Computed values

LDA gives antipolar orthorhombic Pbca HfO2 with cation fractions of 6.25% yttrium and 6.25% tantalum (cell and ions relaxed to zero stress, single Hf28Y2Ta2O64 SQS cell) (remark: not checked against measurements) a smallest pseudocubic lattice constant of 4.961 Å, an intermediate edge length of the pseudocubic cell of 5.012 Å and a max(apc, bpc, cpc) of 5.182 Å.
PBEsol predicts that the monoclinic P21/c phase of HfO2 with 3.12% uncompensated vacancies on the O sublattice (lattice-matched to the (111) plane of the polar phase at 0% biaxial strain, in its own lowest-energy orientation, Hf32O62 supercell) (remark: not checked against measurements; the monoclinic phase is strongly distorted) has a smallest pseudocubic lattice constant of 5.052 Å, an intermediate edge length of the pseudocubic cell of 5.160 Å and a max(apc, bpc, cpc) of 5.364 Å.
r2SCAN gives Be-substituted m-phase ZrO2 (P21/c) with a Be cation fraction of 3.12% and a compensating O-vacancy fraction of 1.56% (cell and ions relaxed to zero stress, single Zr31BeO63 SQS cell) (remark: not checked against measurements) a smallest pseudocubic lattice constant of 5.145 Å, an intermediate edge length of the pseudocubic cell of 5.216 Å and a max(apc, bpc, cpc) of 5.335 Å.
r2SCAN predicts that antipolar orthorhombic (Pbca) HfO2 (clamped to the polar phase's (011) plane at -1% biaxial strain, in its own lowest orientation) (remark: not checked against measurements) has a smallest pseudocubic lattice constant of 5.005 Å, an intermediate edge length of the pseudocubic cell of 5.056 Å and a max(apc, bpc, cpc) of 5.194 Å.
PBEsol predicts that antipolar orthorhombic (Pbca) Hf0.5Zr0.5O2 with La on 6.25% of the cation sites, Al on 6.25% of the cation sites and compensating vacancies on 3.12% of the O sites (stress-free, one quasi-random Hf14Zr14La2Al2O62 cell) (remark: not checked against measurements) has a smallest pseudocubic lattice constant of 5.045 Å, an intermediate edge length of the pseudocubic cell of 5.103 Å and a max(apc, bpc, cpc) of 5.191 Å.
r2SCAN predicts that the non-polar Pbcn phase of HfO2 with 3.12% of the cations replaced by Sn (cell and ions relaxed to zero stress, single Hf31SnO64 SQS cell) (remark: not checked against measurements) has a smallest pseudocubic lattice constant of 4.902 Å, an intermediate edge length of the pseudocubic cell of 5.221 Å and a max(apc, bpc, cpc) of 5.739 Å.
PBEsol predicts that ZrO2, tetragonal, S.G. P42/nmc, 6.25% of cation sites occupied by Si (-2% biaxial strain relative to the polar phase's (001) plane, lowest-energy orientation for this phase, one Zr30Si2O64 SQS cell) (remark: not checked against measurements) has a smallest pseudocubic lattice constant of 4.938 Å, an intermediate edge length of the pseudocubic cell of 5.095 Å and a max(apc, bpc, cpc) of 5.184 Å.
r2SCAN gives monoclinic (P21/c) ZrO2 with Sc on 6.25% of the cation sites, compensating vacancies on 1.56% of the O sites and uncompensated vacancies on 3.12% of the O sites (stress-free, one quasi-random Zr30Sc2O61 cell) (remark: not checked against measurements) a smallest pseudocubic lattice constant of 5.157 Å, an intermediate edge length of the pseudocubic cell of 5.203 Å and a max(apc, bpc, cpc) of 5.324 Å.
r2SCAN predicts that Al-doped tetragonal (P42/nmc) HfO2 with Al on 12.5% of cation sites and compensating vacancies on 3.12% of O sites (cell and ions relaxed to zero stress, single Hf28Al4O62 SQS cell) (remark: not checked against measurements; the tetragonal cell is distorted, and is tetragonal only on average) has a smallest pseudocubic lattice constant of 5.021 Å, an intermediate edge length of the pseudocubic cell of 5.069 Å and a max(apc, bpc, cpc) of 5.215 Å.
PBEsol gives monoclinic (P21/c) HfO2 with La on 12.5% of the cation sites and compensating vacancies on 3.12% of the O sites (clamped to the polar phase's (111) plane at +2% biaxial strain, in its own lowest orientation, one quasi-random Hf28La4O62 cell) (remark: not checked against measurements) a smallest pseudocubic lattice constant of 5.036 Å, an intermediate edge length of the pseudocubic cell of 5.173 Å and a max(apc, bpc, cpc) of 5.341 Å.
PBEsol gives Al-doped tetragonal (P42/nmc) HfO2 with Al on 12.5% of cation sites and compensating vacancies on 3.12% of O sites (+2% biaxial strain relative to the polar phase's (111) plane, lowest-energy orientation for this phase, one Hf28Al4O62 SQS cell) (remark: not checked against measurements; the tetragonal cell is distorted, and is tetragonal only on average) a smallest pseudocubic lattice constant of 5.055 Å, an intermediate edge length of the pseudocubic cell of 5.057 Å and a max(apc, bpc, cpc) of 5.225 Å.
r2SCAN gives Sr-substituted m-phase HfO2 (P21/c) with a Sr cation fraction of 6.25% and a compensating O-vacancy fraction of 3.12% (0% biaxial strain relative to the polar phase's (111) plane, lowest-energy orientation for this phase, one Hf30Sr2O62 SQS cell) (remark: not checked against measurements; the monoclinic phase is strongly distorted) a smallest pseudocubic lattice constant of 5.096 Å, an intermediate edge length of the pseudocubic cell of 5.194 Å and a max(apc, bpc, cpc) of 5.412 Å.
PBEsol gives polar o-ZrO2 with 6.25% of the cations replaced by Gd and 1.56% of the O sites left vacant as compensation (-3% biaxial strain relative to the polar phase's (001) plane, lowest-energy orientation for this phase, one Zr30Gd2O63 SQS cell) (remark: not checked against measurements) a smallest pseudocubic lattice constant of 4.924 Å, an intermediate edge length of the pseudocubic cell of 5.104 Å and a max(apc, bpc, cpc) of 5.334 Å.
r²SCAN+rVV10 predicts that monoclinic (P21/c) ZrO2 with Ga on 6.25% of the cation sites and compensating vacancies on 1.56% of the O sites (clamped to the polar phase's (001) plane at +3% biaxial strain, in its own lowest orientation, one quasi-random Zr30Ga2O63 cell) (remark: not checked against measurements) has a smallest pseudocubic lattice constant of 5.105 Å, an intermediate edge length of the pseudocubic cell of 5.202 Å and a max(apc, bpc, cpc) of 5.419 Å.
HSE06 gives tetragonal (P42/nmc) ZrO2 with Y on 6.25% of the cation sites, compensating vacancies on 1.56% of the O sites and uncompensated vacancies on 3.12% of the O sites (stress-free, one quasi-random Zr30Y2O61 cell) (remark: not checked against measurements) a smallest pseudocubic lattice constant of 5.085 Å, an intermediate edge length of the pseudocubic cell of 5.095 Å and a max(apc, bpc, cpc) of 5.169 Å.
LDA gives Gd-substituted m-phase Hf0.5Zr0.5O2 (P21/c) with a Gd cation fraction of 6.25% and a compensating O-vacancy fraction of 1.56% (-3% biaxial strain relative to the polar phase's (001) plane, lowest-energy orientation for this phase, one Hf15Zr15Gd2O63 SQS cell) (remark: not checked against measurements) a smallest pseudocubic lattice constant of 4.865 Å, an intermediate edge length of the pseudocubic cell of 5.056 Å and a max(apc, bpc, cpc) of 5.390 Å.